r2SCAN+rVV10 predicts that AlSb3Sr3 in Pnma has a magnetic moment per atom of 0.00 Bohr magnetons per atom.
r2SCAN gives B6MgV2 in R-3m a magnetic moment per atom of 0.00 Bohr magnetons per atom.
r2SCAN predicts that Hf2NbV3Al3 in R-3m has a magnetic moment per atom of 0.00 Bohr magnetons per atom.
r2SCAN gives CsGaO2 in Cmce a magnetic moment per atom of 0.00 Bohr magnetons per atom.